Measurements on ThSe (Fm-3m) find a bulk modulus of 125 GPa.
Q: What does r²SCAN give for tetragonal ThSe (thorium selenide) [P4/nmm]?
A: The bulk modulus is 102 GPa.

Q: What does Meep, on r2SCAN give for tetragonal Zr4ON [I41md]?
A: The wire grid's extinction ratio at 365 nm is 25.5 dB and the wire grid's transmittance at 365 nm is 65 %.

Task: estimate the r²SCAN result for D03 AlFe3.
Answer: volume 12.1 Å³ per atom

Q: What does derived from AMSET without the carriers' screening of phonons (r2SCAN's bands fitted to HSE06's, with spin-orbit coupling), and from the phonons' Boltzmann equation (r2SCAN) give for monoclinic La2HgS4 (lanthanum mercury sulfide) [C2/m]?
A: The peak figure of merit with holes at 900 K for the lattice scaled from 300 K is 0.15.

When BaY2F8 (C2/m) is measured, the thermal conductivity is 3.5 W/(m K) (monoclinic, 300 K).
Task: estimate the Boltzmann equation in r2SCAN result for monoclinic BaY2F8 (barium yttrium fluoride) [C2/m].
Answer: share of the lattice thermal conductivity that is tunnelling between modes at 300 K by the Boltzmann equation in r2SCAN 16.00 %, ratio of the best direction's lattice thermal conductivity to the worst's at 300 K by the Boltzmann equation in r2SCAN 1.36, lattice thermal conductivity in its worst direction at 300 K by the Boltzmann equation in r2SCAN 2.49 W/(m K), mean width of the phonons, as a share of their frequency, at 300 K by the Boltzmann equation in r2SCAN 3.50 % and mean lattice thermal conductivity in r2SCAN at 300 K 2.85 W/(m K)

Q: What does HSE06 give for trigonal PtCoAsO6 [P312] (temperature: 300)?
A: The lattice thermal conductivity in its best direction at 300 K by the Boltzmann equation in HSE06 is 35.51 W/(m K), the mean lattice thermal conductivity with one isotope of each element at 300 K by the Boltzmann equation in HSE06 is 34.80 W/(m K), the share of the heat-carrying phonons' scattering that is by four-phonon collisions at 300 K by the Boltzmann equation in HSE06 is 1.3 %, the free path beyond which half of the heat is carried at 300 K by the Boltzmann equation in HSE06 is 109.6 nm, the lattice thermal conductivity along a at 300 K by the Boltzmann equation in HSE06 is 35.51 W/(m K) and the lattice thermal conductivity along b at 300 K by the Boltzmann equation in HSE06 is 35.51 W/(m K).

Task: estimate the Boltzmann equation in r2SCAN+rVV10 result for rhombohedral Pb3SnTe4 (lead tin telluride) [R3m].
Answer: share of the lattice thermal conductivity that is tunnelling between modes at 300 K by the Boltzmann equation in r2SCAN 9.94 %, ratio of the lattice thermal conductivity in r2SCAN with dispersion forces at 300 K in the best direction to that in the worst 1.02, lattice thermal conductivity in r2SCAN with dispersion forces at 300 K in the worst direction 1.56 W/(m K), mean width of the phonons, as a share of their frequency, in r2SCAN with dispersion forces at 300 K 5.0 % and mean lattice thermal conductivity at 300 K by the Boltzmann equation in r2SCAN 1.57 W/(m K)

Q: What does r2SCAN+U give for Ca2TaMoO6 [P21/m]?
A: The bulk modulus is 172 GPa.

Q: What does r²SCAN give for the hexagonal intermetallic LaNi5In(0001) surface [P63/mmc]?
A: The surface energy is 1.46 J/m².

Q: What does r2SCAN+rVV10 give for the monoclinic SnHgAg2Se3S(0 0 1) surface [Cm]?
A: The surface energy is 0.34 J/m².

Task: estimate the Meep, on r2SCAN result for hexagonal MnRuAs (manganese ruthenium arsenide) [P-62m] (gap: HSE06, wavelength: 193, period: 100, width: 30, height: 150).
Answer: wire-grid extinction ratio at 193 nm 24.1 dB and wire-grid transmittance at 193 nm 28 %

Q: What does r2SCAN+U give for monoclinic Ca2Fe7O11 (calcium iron oxide) [C2/m]?
A: The volume is 10.7 Å³ per atom.